First-principles data

AgIn4 (C2/m, monoclinic) (cell parameters taken from CuIn4) was studied in PBEsol, where its electronic DOS in a window of about ±0.2 eV centered on the Fermi energy equals 0.426 states/eV per atom.

Within LDA, Al4HfO10Ti (Amm2, orthorhombic) is found to have a conduction-band effective mass of 3.84 m_0.